First-principles data

We ran MACE-MPA-0 (machine-learned potential) on a neutral Sc-site vacancy in Sc₂Ni₃Si (space group P6₃/mmc) (36-atom supercell, elemental reference states) and found that its defect formation enthalpy ΔHf is 1.76 eV.

We ran r2SCAN on a neutral Pd-site vacancy (site 2 of 5) in Mg₃Pd₁₂Ag (space group P4/mmm) (32-atom supercell, elemental reference states) and found that its defect formation enthalpy ΔHf is 1.10 eV.

We ran HSE06 on neutral antisite Nb on the Ti sublattice (next to 6 Nb and 8 Ti) in TiNb (space group I4/mmm) (Ti-rich environment, 32 atoms per supercell) (remark: doubtful: it includes the strain energy of another functional's geometry) and found that its defect formation enthalpy ΔHf is -0.44 eV.

We ran vdW-DF2 on a neutral Cd-site vacancy (next to 4 Se) in MgCd₅S₂Se₄ (space group R3) (24-atom supercell, elemental reference states) (remark: doubtful: it includes the strain energy of another functional's geometry) and found that its defect formation enthalpy ΔHf is 2.58 eV.

When a neutral Si-site vacancy (site 1 of 2) in SrCaIr₂Si₂ (space group P4mm) (24-atom supercell, elemental reference states) is calculated with r2SCAN-L (remark: doubtful: it includes the strain energy of another functional's geometry), the defect formation enthalpy ΔHf is 2.85 eV.

We ran optB86b-vdW on a neutral Au-site vacancy in Au₂Cu₂Sn (space group P4/mbm) (30-atom supercell, elemental reference states) (remark: doubtful: it includes the strain energy of another functional's geometry) and found that its defect formation enthalpy ΔHf is 0.94 eV.

We ran r2SCAN+SOC on neutral antisite Si on the Rh sublattice in SrRh₂SiAs (space group I4mm) (25-atom supercell, elemental reference states) (remark: doubtful: it includes the strain energy of another functional's geometry) and found that its defect formation enthalpy ΔHf is 2.37 eV.

When neutral antisite Ta on the Mo sublattice in Ta₇Mo (space group R3̄m) (Mo-rich environment, 32 atoms per supercell) is calculated with PET-MAD-S 1.6 (machine-learned potential), the defect formation enthalpy ΔHf is 0.41 eV.

We ran PET-OMat-S (machine-learned potential) on a neutral As-site vacancy (site 1 of 2) in Ga₆P₃As₂Sb (space group Cm) (36-atom supercell, elemental reference states) and found that its defect formation enthalpy ΔHf is 2.54 eV.

We ran PBEsol on a neutral S-site vacancy (site 2 of 2) in Sc₈CS₄ (space group R3̄m) (26-atom supercell, elemental reference states) and found that its defect formation enthalpy ΔHf is 4.72 eV.

We ran r2SCAN on neutral antisite Pd on the Ag sublattice in Pt₅PdAg₂ (space group C2/m) (32-atom supercell, elemental reference states) and found that its defect formation enthalpy ΔHf is -0.11 eV.

When neutral antisite Sb on the Au sublattice (8-fold site) in Ca₄Au₃Sb (space group I4/mmm) (32-atom supercell, elemental reference states) is calculated with r2SCAN, the defect formation enthalpy ΔHf is -0.85 eV.

When a neutral O vacancy (next to 1 Ca, 3 O and 3 Rh) in Ca2Rh3AgO8 (space group R3m) (56-atom cell, from the pure elements) is calculated with HSE06 (remark: doubtful: it includes the strain energy of another functional's geometry), the defect formation enthalpy ΔHf is 3.48 eV.

We ran LDA on a neutral P-site vacancy (site 1 of 2) in In₆NP₂As₃ (space group P1) (24-atom supercell, elemental reference states) (remark: doubtful: it includes the strain energy of another functional's geometry) and found that its defect formation enthalpy ΔHf is 1.85 eV.

When a neutral Ga-site vacancy (site 2 of 2) in GaAlSb₂ (space group P4̄m2) (48-atom supercell, elemental reference states) is calculated with PBEsol+D3 (remark: doubtful: it includes the strain energy of another functional's geometry), the defect formation enthalpy ΔHf is 2.22 eV.

We ran PET-OMat-S (machine-learned potential) on a neutral In-site vacancy (site 2 of 2) in Ag₁₅In₄Sb (space group P4/mmm) (40-atom supercell, elemental reference states) and found that its defect formation enthalpy ΔHf is 0.72 eV.

When neutral antisite Ag on the Pt sublattice (next to 4 Pt and 8 Zn) in Pt₃AgZn₂ (space group P4/mmm) (24-atom supercell, elemental reference states) is calculated with PBEsol, the defect formation enthalpy ΔHf is 0.71 eV.

We ran HSE06 on a neutral Rh-site vacancy in LaYRh₂Ge₄ (space group C2/m) (32-atom supercell, elemental reference states) (remark: doubtful: it includes the strain energy of another functional's geometry) and found that its defect formation enthalpy ΔHf is 2.94 eV.

We ran TM on neutral antisite Al on the Cu sublattice (next to 6 Al and 8 Cu) in Cu₄Al₃ (space group R3̄) (Cu-rich environment, 28 atoms per supercell) (remark: doubtful: it includes the strain energy of another functional's geometry) and found that its defect formation enthalpy ΔHf is 1.09 eV.

When a neutral H interstitial in Mn2CuAs2O8 (space group P-1) (26-atom cell, from the pure elements) is calculated with PBEsol, the defect formation enthalpy ΔHf is 0.16 eV.

When neutral antisite As on the S sublattice in As₂SSe₂ (space group R3̄m) (35-atom supercell, elemental reference states) is calculated with HSE06+D3(BJ) (remark: doubtful: it includes the strain energy of another functional's geometry), the defect formation enthalpy ΔHf is 1.00 eV.

We ran LDA on neutral antisite Y on the Zr sublattice in YZrMo₄ (space group F4̄3m) (24-atom supercell, elemental reference states) (remark: doubtful: it includes the strain energy of another functional's geometry) and found that its defect formation enthalpy ΔHf is 0.46 eV.

We ran PBEsol on a neutral Co vacancy in YbCoIn5 (space group P4/mmm) (28-atom cell, from the pure elements) and found that its defect formation enthalpy ΔHf is 0.49 eV.

We ran HSE06 on a neutral Se-site vacancy (site 1 of 8) in Cd₅Zn₃Se₈ (space group P3m1) (48-atom supercell, elemental reference states) and found that its defect formation enthalpy ΔHf is 2.96 eV.